Simulation summary

- CaPtGaAl2 in I4mm, no. 107: MS2 formation enthalpy -0.70 eV atom⁻¹